S_Si at the (011) twin boundary of MnP-type NiSi, 1 solute atom per 0.66 nm² by DFT (r2SCAN) (remark: not checked against measurements) -> min E_seg vs. substitutional solute in bulk NiSi (E_seg < 0: segregation favored) -0.22 eV